Ca₂NpN₃ [C2/m, No. 12] by r2SCAN meta-GGA -> 3d-projected local density of states at the Fermi level per eV per calcium atom 0.023, 6d-projected local density of states at the Fermi level per eV per neptunium atom 0.021, 5f-projected local density of states at the Fermi level per eV per neptunium atom 0.53, 2p-projected local density of states at the Fermi level per eV per nitrogen atom 0.023